Task: estimate the rev-vdW-DF2 result for an adlayer of chd on Ru/Si-terminated CsCl-type RuSi(110) (1.7 nm² cell, chd: 1,3-cyclohexadiene).
Answer: work function Φ at 2.4 nm⁻² 3.60 eV and q$_{Bader}$ per adsorbate (average, 2.4 nm⁻²) -0.43 e

Q: What does RPBE on rescaled r2SCAN geometries give for a self-supporting film (orientation (111), thickness 1.23 nm) of cobalt disilicide (Fm$\bar{3}$m) (12 atomic layers, both faces Si-terminated and cut 0.77 Å above the next Co layer, with 8.2 F atoms/nm² adsorbed in an ordered layer on the top face) (remark: this method missed its lab check on elements' work functions)?
A: The average work function of the top and bottom surfaces is 5.82 eV.